Computed values

With r2SCAN+rVV10, we obtain for AsCl11 (No. 2) a formation enthalpy of -0.4 eV per atom.